Crystal, Space group, Case, Functional, Theoretical smallest direct gap [eV]
In2AlPSb2, I-4m2, -, r²SCAN, 0.608
IrBiS, Pca2_1, on the lattice of IrSbS, DD-r²SCANH, 1.465